- SiH3CH3 adsorbed on the Si-terminated NbSi2(10-12) surface pre-covered by 6.5 Br nm⁻², 1.53 nm² of surface per periodic cell: optB88-vdW//rev-vdW-DF2 (remark: the same calculation in rev-vdW-DF2 missed its lab check on clean surfaces; the surface itself rearranges; an adsorbed state may be short-lived) energy of adsorption (negative = exothermic) -0.37 eV
- SiH2(NHtBu)2 adsorbed on bare bixbyite Y2O3(111), coverage 0.52 × 10¹⁴ cm⁻², molecular state: r2SCAN+rVV10 (remark: not checked against measurements) adsorption energy, defined as E(adsorbate/surface) − E(surface) − E(free adsorbate) -2.31 eV